baddeleyite-type HfO2, C on the O site (C_{O}), O site, CN = 3 (Hf), d_avg = 2.08 Å, M = 1 μB (q = +5), 0 μB (q = +4)
functional: HISS
remark: it has rearranged away from the named sites; one charge is never the lowest (negative U); the host also self-traps holes; such values missed their lab check
vertical optical ionization energy, hole to the valence band, initial charge state +5: 5.13 eV